| crystal | space group | theory | computed least direct gap [eV] |
|---|---|---|---|
| monoclinic YMoBO₆ | P2₁ | HSE | 4.91 |
| orthorhombic rubidium calcium chloride | Pnma | HSE | 6.86 |
| Ac2ZrS5 | Pbam | HSE | 1.05 |
| tetragonal Bi₂ThO₄Se | P4/mmm | HSE | 1.49 |